Q: What does RPBE//r²SCAN+rVV10 give for the etch reaction SnF4(s) + HNMe2(g) → SnF3(NMe2)(g) + HF(g) of bulk SnF4 (I4/mmm) (remark: only r2SCAN+rVV10 has a lab check's verdict)?
A: The total reaction energy per atom removed is 0.69 eV.

Task: estimate the HSE06 on r²SCAN+rVV10 geometries result for layered hexagonal AlN doped with 8.33 cat% B, held flat (epitaxially strained to the (0001) plane of the wurtzite phase at +2% biaxial strain, single Al<sub>44</sub>B<sub>4</sub>N<sub>48</sub> SQS) (remark: this method missed its lab check).
Answer: calculated energy band gap (counting any defect levels) 4.66 eV

Task: estimate the r²SCAN+rVV10 result for Si-doped m-ZrO<sub>2</sub> (P21/c), 6.25 cat% Si (on a (001) polar-phase template at -3% epitaxial strain, in its own energetically favored orientation, one Zr<sub>30</sub>Si<sub>2</sub>O<sub>64</sub> quasirandom configuration).
Answer: average Born effective charge of Si 4.37 e, average Born effective charge of Zr 5.26 e and average Born effective charge of O -2.60 e

Q: What does PBEsol give for Sc-doped tetragonal (P42/nmc) Hf<sub>0.5</sub>Zr<sub>0.5</sub>O<sub>2</sub> with Sc on 12.5% of cation sites and compensating vacancies on 3.12% of O sites (fully relaxed, single Hf<sub>14</sub>Zr<sub>14</sub>Sc<sub>4</sub>O<sub>62</sub> SQS) (remark: the same calculation in r2SCAN+rVV10 missed its lab check)?
A: The ΔE relative to the polar Pca2_1 phase is 4.8 meV per formula unit.

Q: What does RPBE + transition-state theory with a kT/h prefactor give for a three-coordinated Si dangling-bond site (all three neighbours O) near the interface of SiO<sub>2</sub> on a Si(001) substrate, interface model 2 (2.6 Å into the amorphous SiO2 from interface 1, total charge 0, reaction: Si• + H2 → Si-H + H) (remark: one path at one site in one model; the reactants have a lower arrangement; the same calculation in HSE06 missed its lab check)?
A: The log10 of the zero-point-energy-corrected forward reaction frequency in Hz (s⁻¹) at 125 °C is 9.1 and the log10 of the zero-point-energy-corrected forward reaction frequency in Hz (s⁻¹) at 400 °C is 10.9.

Task: estimate the HSE06 on r²SCAN+rVV10 geometries result for zinc blende Ga<sub>0.75</sub>Sc<sub>0.25</sub>N doped with 2.08% Y on the cation sites (fully relaxed, single Ga<sub>35</sub>Sc<sub>12</sub>YN<sub>48</sub> SQS) (remark: not checked against measurements).
Answer: valence band offset relative to the wurtzite phase (anion-aligned) -0.14 eV and conduction band minimum relative to that of the wurtzite phase, anion-aligned -0.21 eV

Task: estimate the transition-state theory on optB88-vdW//r²SCAN+rVV10 result for MoF6 adsorbed on (110)-oriented W with a (2×1) superstructure of O in threefold hollows (one O per two surface W atoms) (in-plane cell area 1.13 nm², pressure of the gas 10 Pa) (remark: not checked against measurements; includes a rearrangement of the surface).
Answer: log10 of the fractional coverage of physisorbed or chemisorbed intact molecules in equilibrium with the gas at 250 °C, not counting reactions -0.9

Q: What does r²SCAN ΔSCF on r²SCAN+rVV10 geometries give for a C atom (bonded to 3 H and Zn; one of 2 alike) of intact adsorbed ZnMe2 on bare NiAl(110) (coverage 1.08 per nm²) (remark: not checked against measurements; at best metastable, as a reacted form is lower)?
A: The core-level C 1s binding-energy shift (relative to C bonded to 3 H and Zn in gaseous ZnMe2, after adding the adsorbate-free surface's work function) is -1.97 eV, the initial-state part of the C 1s shift (relative to C bonded to 3 H and Zn in gaseous ZnMe2, after adding the adsorbate-free surface's work function) is 0.60 eV and the final-state (screening) part of the C 1s shift (relative to C bonded to 3 H and Zn in gaseous ZnMe2, after adding the adsorbate-free surface's work function) is -2.57 eV.

Q: What does r²SCAN+rVV10 give for V_O near the a-SiO<sub>2</sub>/a-InGaZnO<sub>4</sub> interface, model 2 (5.3 Å into the amorphous SiO2 from interface 2, total charge 0, reaction: Si-Si + H2 → Si-H + H-Si) (remark: one path at one site in one model; may include a change elsewhere in the stack; not checked against measurements)?
A: The IS energy referenced to the separated reactants, neutral site and gas-phase H<sub>2</sub> is -0.12 eV, the transition-state energy relative to the isolated neutral site and gas-phase H<sub>2</sub> is 1.42 eV and the ΔE<sub>FS</sub> vs. neutral site + H<sub>2</sub>(g) is -2.09 eV.

Task: estimate the a collision-limit estimate on ωB97M-V//PBE0-D3(BJ) result for the gas-phase reaction Co(acac)(C4H6) → Co(C4H6) + acac (C4H6: butadiene, acac: acetylacetonato) (remark: not checked against measurements; spin-contaminated; a ground state's spin is unsure).
Answer: upper bound on log10(k∞/s⁻¹) at 200 °C -27.0, upper bound on log10(k∞/s⁻¹) at 300 °C -18.7 and upper bound on log10(k∞/s⁻¹) at 400 °C -12.9

Task: estimate the r2SCAN result for polar orthorhombic (Pca21) Hf0.5Zr0.5O2 with La on 6.25% of the cation sites and compensating vacancies on 1.56% of the O sites ((001) film at -1% biaxial strain, one quasi-random Hf15Zr15La2O63 cell, uniform polarization reversal with the polar and spacer layers swapping roles) (remark: the same calculation in r2SCAN+rVV10 missed its lab check; real films switch at far lower fields).
Answer: ideal coercive field from the steepest point of the switching energy profile, forward 11.7 MV/cm and intrinsic E<sub>c</sub> from the steepest slope of the path (backward) 5.6 MV/cm

Q: What does LDA give for polar orthorhombic HfO<sub>2</sub> (space group 29) with cation-site Sc at 6.25% and compensating O vacancies on 1.56% of the O sublattice ((001)-oriented film, ε = +2% (biaxial), one Hf<sub>30</sub>Sc<sub>2</sub>O<sub>63</sub> special quasirandom structure, monodomain, x1 along the long cell axis, x3 along P referenced to fluorite) (remark: not checked against measurements)?
A: The piezoelectric tensor component e<sub>33</sub> is -1.87 C/m², the piezoelectric tensor component e<sub>31</sub> is -2.03 C/m², the piezoelectric tensor component e<sub>32</sub> is -1.48 C/m², the piezoelectric tensor component e<sub>15</sub> is -0.39 C/m² and the piezoelectric tensor component e<sub>24</sub> is 0.52 C/m².

Task: estimate the r²SCAN+rVV10 result for rock salt GaN with Ca on 12.5% of the cation sites and Hf on 12.5% of the cation sites (stress-free, one quasi-random Ga36Ca6Hf6N48 cell).
Answer: cell volume per cation 21.93 Å3

Task: estimate the DD-PBE0 result for nitrogen substituting for oxygen in amorphous indium zinc oxide with In:Zn = 1:5 (on a fourfold-coordinated O site with Zn neighbors at 1.95, 1.96, 1.96 and 2.01 Å in the defect-free host) (remark: a learned potential made the glass; not checked against measurements, and a related check on crystals missed; a single hole may be bound too weakly; one site in one model).
Answer: (+/0) CTL below the CBM 0.70 eV, (0/-) CTL below the CBM 1.16 eV, (+/0) CTL above the VBM 1.99 eV and (0/-) CTL above the VBM 1.53 eV

Q: What does HSE06 give for an interstitial H2 molecule in amorphous In-Zn oxide (In:Zn = 2:1) (mean over sites beside voids, Fermi level at the conduction band minimum, against H2 gas) (remark: a learned potential made the glass; not checked against measurements)?
A: The formation energy (charge 0, where H2 splits as it settles) is -0.20 eV and the energy of formation at charge 0 with H<sub>2</sub> remaining intact is 0.36 eV.

Task: estimate the r²SCAN+rVV10 result for the reaction O2 → O* + O* (dissociative adsorption) on clean (111) surface of Rh (surface cell area 0.99 nm²) (remark: this method missed its lab check on barriers; r2SCAN+rVV10's magnetism here may be an artefact).
Answer: activation barrier relative to the adsorbed state 0.19 eV, TS energy vs. separated reactants -1.47 eV and backward reaction barrier 2.99 eV

Q: What does r2SCAN give for a Zn atom (bonded to 6 O; to 4 O without the defect; 2.52 Å from the defect) at interstitial H (charge -1; as a hydroxyl; nearest metals Ga at 2.3 Å, Zn at 2.5 Å, Ga at 2.6 Å, In at 2.8 Å and In at 2.8 Å) in amorphous In-Ga-Zn oxide (In:Ga:Zn = 3:2:1) (remark: not checked against measurements; a learned potential made the glass; metals trap two of the electrons, and in HSE06 such forms are almost never as stable as charge +1; includes a lasting rearrangement of the glass; without the cell's charged background, about 0.2 eV higher per unit of positive charge; with the core hole its sign may differ)?
A: The initial-state Zn 1s core-level binding energy shift relative to the Zn average in the defect-free film is -0.04 eV and the initial-state Zn 1s core-level binding energy shift relative to the same atom in the defect-free structure is -0.40 eV.

Q: What does PW6B95-D3(BJ)//ωB97X-D3(BJ) give for the gas-phase reaction Al(CH3)3 + cyclo[NHSiH2NHSiH2] → Al(cyclo[NSiH2NHSiH2])(CH3)2 + CH4 (second reactant: a molecular model of a silazane ring of two Si; surface modeled: silicon nitride) (remark: not checked against measurements; a structure keeps a stray imaginary mode)?
A: The H(TS) − H(separated reactants) at 298 K on the singlet (S = 0) surface is 3.8 kJ/mol.

Task: estimate the HSE06 on r²SCAN geometries result for a Ga atom (neighbours O at 1.86, 1.86 and 1.86 Å; H at 1.54 Å; nearest metal Zn at 3.16 Å; 1.54 Å from the defect) at an O vacancy holding two H (charge 0; as two H on metals; the missing O was bonded to 2 In, 1 Ga and 1 Zn; nearest metals Zn at 2.0 Å, Ga at 2.4 Å, In at 2.5 Å, In at 2.5 Å and Ga at 3.3 Å) in amorphous InGaZnO4 of low density (4.75 g/cm³) (remark: such values missed their lab check; a learned potential made the glass).
Answer: ⁷¹Ga QCC (C_Q) -20.2 MHz and η<sub>Q</sub> 0.61

Q: What does rev-vdW-DF2//r²SCAN+rVV10 give for XeF2 adsorbed on hydroxylated monoclinic HfO2(-111), with 2.3 terminal OH and 2.3 bridging OH per nm² (coverage 0.76 per nm², reacted: split into Xe (on Hf) and 2 × F (on Hf), 2 Xe-F bonds opened) (remark: not checked against measurements; other products may be lower)?
A: The reactive chemisorption energy, gas-phase reference (negative = exothermic) is -3.04 eV.

Task: estimate the HSE06 at r²SCAN's lattice result for the (N<sub>i</sub>–Bi<sub>Si</sub>) defect complex in diamond cubic silicon (Fd-3m, #227) (charge +1, Cs symmetry, local vibrational mode: the 2nd highest of 3).
Answer: harmonic wavenumber for a supercell of 64 lattice sites with single-k-point sampling 787 cm⁻¹

Task: estimate the r2SCAN result for an additional copper atom in the amorphous Na<sub>2</sub>Si<sub>2</sub>O<sub>5</sub> matrix (charge state +1, E<sub>F</sub> at midgap, averaged over the lowest-energy site of each cell) (remark: not checked against measurements; a learned potential made the glass).
Answer: solution energy with bulk copper as the reference state 0.96 eV and formation energy with μ_Cu set to the energy of an isolated Cu atom -2.94 eV

Q: What does r²SCAN+rVV10 give for the reaction Si-O + HCl → Si-Cl + H-O of one molecule with one Si-O bond in organosilicate glass (SiCOH) with one methyl group to each Si (modelled as Si22C22O33H66) (at one 1.64 Å bond picked for a low transition state, with the attacked Si bonded to O at 1.62, O at 1.64, O at 1.65 and C at 1.84 Å, and the leaving O to 2 Si at an angle of 127° to the bond) (remark: not checked against measurements; the glass is a bond-switching model)?
A: The encounter complex energy relative to the infinitely separated molecule and glass is -0.49 eV.

Task: estimate the r²SCAN+rVV10 result for lanthanum-doped wurtzite GaN (8.33% of cation sites) ((0001) epitaxial film, +3% biaxial strain, alloy modeled by one Ga<sub>44</sub>La<sub>4</sub>N<sub>48</sub> SQS).
Answer: average Bader charge of Ga 1.63 e, average Bader charge of La 1.88 e and average Bader charge of N -1.65 e